Calculated properties

AlC2Nb4Sn [P-6m2] by HSE06 -> DOS within ~0.2 eV of E_F 0.367 states/eV per atom
Al2LaSi2 [P-3m1] by WC -> DOS within ~0.2 eV of E_F 0.388 states/eV per atom
Ir3V [Pm-3m] by r2SCAN+rVV10 -> DOS within ~0.2 eV of E_F 0.485 states/eV per atom, avg. Fermi velocity v_F 5.173 10⁵ m/s
Ge2MgPtSr [I-4m2], +2.25% (001) biaxial strain, out-of-plane dimension fixed by r2SCAN -> DOS within ~0.2 eV of E_F 0.346 states/eV per atom, strain energy E_s 10.56 meV/atom, mean biaxial stress (tension positive) 3.420 GPa
NbSi4V2W [Pmm2], constrained to the NbWTi2Si4 lattice by PBEsol -> DOS within ~0.2 eV of E_F 0.725 states/eV per atom
BaSrPdGa [R3m] by r2SCAN -> DOS within ~0.2 eV of E_F 1.010 states/eV per atom, avg. Fermi velocity v_F 3.141 10⁵ m/s, isotropically averaged Drude plasma energy 3.301 eV, ab-plane unscreened plasma frequency 3.670 eV, orientation-averaged ρλ product 17.66 10⁻¹⁶ Ω m², product of resistivity and electron mean free path in the ab plane 15.16 10⁻¹⁶ Ω m²
MgPt2Ti [P4/mmm] by LDA -> DOS within ~0.2 eV of E_F 0.642 states/eV per atom, largest on-site spin moment 0.000 μB
Au3Ga2Zn [P4/mmm] by N12 (remark: doubtful: it relaxed to a cell whose proportions differ from the given one's by over 8%) -> DOS within ~0.2 eV of E_F 0.277 states/eV per atom
Nb3Rh [Fm-3m] by LDA -> DOS within ~0.2 eV of E_F 0.646 states/eV per atom, avg. Fermi velocity v_F 3.821 10⁵ m/s
NbRhAl2 [P4/mmm] by MS0 -> DOS within ~0.2 eV of E_F 0.356 states/eV per atom
CGeW2 [R3m] by LDA -> DOS within ~0.2 eV of E_F 0.523 states/eV per atom, avg. Fermi velocity v_F 5.170 10⁵ m/s
Ga3In2N4Sb [R3m] by LDA -> DOS within ~0.2 eV of E_F 0.120 states/eV per atom
Al3CoGa2Sc3 [P-62m] by PBEsol -> DOS within ~0.2 eV of E_F 0.416 states/eV per atom, modulus of rigidity (Hill average) 75.60 GPa, E_VRH 182.7 GPa, elastic tensor component C11 191.1 GPa, elastic tensor component C12 50.41 GPa, elastic tensor component C13 70.40 GPa
ordered PbGe0.6Si0.4 [R3m] by mBEEF -> DOS within ~0.2 eV of E_F 0.380 states/eV per atom
AuCu2Sn2 [P3m1] by PBEsol -> DOS within ~0.2 eV of E_F 0.387 states/eV per atom, isotropically averaged Drude plasma energy 6.698 eV, ab-plane unscreened plasma frequency 7.114 eV, unscreened plasma frequency along c 5.777 eV, orientation-averaged ρλ product 10.60 10⁻¹⁶ Ω m², product of resistivity and electron mean free path in the ab plane 9.774 10⁻¹⁶ Ω m²
CGe2PbSi2 [P3m1] by PBEsol -> DOS within ~0.2 eV of E_F 0.060 states/eV per atom, modulus of rigidity (Hill average) 51.58 GPa, E_VRH 127.4 GPa, elastic tensor component C11 159.4 GPa, elastic tensor component C12 47.94 GPa, elastic tensor component C13 32.30 GPa
WNbGe2Si2 [Cm] by HSE12s+SOC -> DOS within ~0.2 eV of E_F 0.226 states/eV per atom
Hf3S4Te2 [P3m1] by LDA -> DOS within ~0.2 eV of E_F 0.253 states/eV per atom
Ca2CuNPt [P4/mmm] by PBEsol -> DOS within ~0.2 eV of E_F 0.190 states/eV per atom, modulus of rigidity (Hill average) 48.97 GPa, E_VRH 124.2 GPa, elastic tensor component C11 154.9 GPa, elastic tensor component C12 35.87 GPa, elastic tensor component C13 49.04 GPa
Rh2TaTi5 [P-4m2] by PBEsol -> DOS within ~0.2 eV of E_F 1.305 states/eV per atom
TaTiZn4 [P4/mmm], constrained to the TiVZn4 lattice by OFR2 -> DOS within ~0.2 eV of E_F 0.459 states/eV per atom
KAu2 [Imma] by r2SCAN+SOC -> DOS within ~0.2 eV of E_F 0.211 states/eV per atom
C3Si2Sn3 [Fmm2], constrained to the Ge3Si2C3 lattice by HSE06 -> DOS within ~0.2 eV of E_F 0.037 states/eV per atom
Ti4WZn3 [P4/mmm] by HSE06 -> DOS within ~0.2 eV of E_F 0.488 states/eV per atom